formula, theory, remark, energy of the segregated solute minus that at its most stable site in bulk Mo [eV]
H diffusion along the Σ17 (530)[001] symmetric tilt grain boundary in bcc Mo, RPBE, the same calculation in r2SCAN missed its lab check, -0.77